{"compound": "Ge(111) terminated with 1 ML H (one per top Ge atom) and loaded with 1.6 HF/nm²", "system": "reaction HF(g) → HF(surface, split or whole), surface area of 1.25 nm² per cell", "method": "RPBE//r2SCAN+rVV10", "remark": "r2SCAN+rVV10 missed its lab check on metals; a rebuilt layer, which a real surface needn't reach", "mean reaction energy (from zero up to this coverage) [eV]": 0.12, "mean reaction energy (from 0.8 per nm² up to this coverage) [eV]": -0.21}
{"compound": "O adsorbed on clean Ag(100), coverage 0.8 nm⁻²", "system": "reaction 1/2 O2(g) → O(surface), surface area of 1.33 nm² per cell", "method": "rev-vdW-DF2//r2SCAN+rVV10", "remark": "r2SCAN+rVV10 missed its lab check", "mean reaction energy (from zero up to this coverage) [eV]": -0.79}
{"compound": "initially unpassivated TiN(100) with sulfur adsorbed to an areal density of 1.4 atoms/nm²", "system": "reaction S(g) → S(surface), surface area of 0.71 nm² per cell", "method": "rev-vdW-DF2//r2SCAN+rVV10", "remark": "not checked against measurements; a rebuilt layer, which a real surface needn't reach", "mean reaction energy (from zero up to this coverage) [eV]": -3.96}
{"compound": "hydroxylated tetragonal SrTiO₃(001) surface with SrO termination in reconstructed form, carrying OH that bridge two Sr and lattice OH, after 3.3 OH per nm² were exchanged for F", "system": "reaction OH(surface) + 1/2 F2(g) → F(surface) + 1/2 O2(g) + 1/2 H2(g), surface area of 1.21 nm² per cell", "method": "HSE06//r2SCAN+rVV10", "remark": "not checked against measurements", "mean reaction energy (from zero up to this coverage) [eV]": -1.08}